Computed values

crystal  symmetry  theory  result
KScTe2  R-3m  r²SCAN  electron effective mass 0.66 m₀
orthorhombic CoPt$_2$W  Cmcm  PBEsol+DMFT  theoretical band-gap energy 0.00 eV